DFT results

Compound	Symmetry	Case	Method	Remark	Surface formation energy [J/m^2]
V4MoIr5 (110)	P4/mmm	7.7 Å thick	MS-B86bl	doubtful: it includes the strain energy of another functional's geometry	3.35
BaSn2O3 (001)	Imma	15.4 Å thick	WC	doubtful: it includes the strain energy of another functional's geometry	0.34
Mn4FeNi5 (110)	C2/m	7.7 Å thick	DFT-LDA	doubtful: it includes the strain energy of another functional's geometry	2.67
Ti3Rh2Pd (110)	P4/mmm	4.1 Å thick	MS1	doubtful: it includes the strain energy of another functional's geometry	1.95
Ti6Ru5Ir	Immm	(001) surface, 12.9 Å film	MACE-MPA-0 (machine-learned potential)	-	2.28
Cr3CN (110)	Cmcm	10.5 Å thick	r²SCAN	-	2.70
CaMg2P2O8 (10-11)	P-3	3.8 Å thick	HSE	-	0.52
Ca2Pd2Au3	C2/m	(001) surface, 12.8 Å film	r²SCAN	-	1.13
CoNiCu2	R-3m	(11-20) surface, 4.9 Å film	GGA-PBEsol	-	2.38
La6SbTe3S2 (010)	C2/m	6.5 Å thick	BEEF-vdW	doubtful: it includes the strain energy of another functional's geometry	0.84
Hf2Ti3Ge4 (010)	P2_1/c	3.4 Å thick	r2SCAN+SOC	doubtful: it includes the strain energy of another functional's geometry	2.19
CoSn8 (10-10)	P-62m	20.8 Å thick	PET-OMat-S (machine-learned potential)	-	0.23
CoNi3	Imm2	(100) surface, 4.9 Å film	HSE	doubtful: it includes the strain energy of another functional's geometry	1.65
ordered Mg0.5Cd0.5Te (010)	C2/m	6.3 Å thick	MS-B86bl	doubtful: it includes the strain energy of another functional's geometry	0.45
CaSn2S5 (110)	P-1	7.7 Å thick	GGA-PBEsol	-	0.25
MnNiSe2 (10-10)	P-3m1	9.4 Å thick	r2SCAN+rVV10	doubtful: it includes the strain energy of another functional's geometry	0.72
Ba5Sr4Mg (110)	P4/mmm	12.3 Å thick	r²SCAN	-	0.35
IrCu8 (100)	I4/mmm	7.6 Å thick	vdW-DF2	-	1.35
Fe4Co	Fmmm	(001) surface, 9.9 Å film	r²SCAN	-	2.59
TiNbAlN (11-20)	P-6m2	4.5 Å thick	SevenNet-l3i5 (machine-learned potential)	-	1.92
CdSn2As2	R-3m	(11-20) surface, 6.1 Å film	GGA-PBEsol	-	0.65
CoPt2O6 (10-10)	P-31m	13.2 Å thick	HISS	doubtful: it includes the strain energy of another functional's geometry	2.33
ZnBi2O6 (10-11)	P-31m	9.7 Å thick	HSE	-	0.63
CdHg4STe4	Imm2	(100) surface, 6.8 Å film	PET-OMat-S (machine-learned potential)	-	0.14
BaSn5Te6	C2/m	(010) surface, 13.6 Å film	SevenNet-0 (machine-learned potential)	-	0.21
Zr2Ag3	P4/nmm	(100) surface, 5.2 Å film	r²SCAN	-	1.65
MgAg2GeSe4 (100)	I-4	8.9 Å thick	r²SCAN	-	0.53
Y2LuScO6 (11-20)	P-6m2	5.4 Å thick	r2SCAN+D3(BJ)-ATM	-	1.60
NaReF6 (001)	Fm-3m	12.6 Å thick	GGA-PBEsol	-	0.09
Zr3B4	Immm	(100) surface, 8.0 Å film	HSEsol	doubtful: it includes the strain energy of another functional's geometry	3.27
ordered Zr0.5Ti1.5N (010)	Amm2	3.5 Å thick	GGA-PBEsol	-	2.35
TaAlN2	P3m1	(11-20) surface, 9.3 Å film	HSEsol	doubtful: it includes the strain energy of another functional's geometry	1.09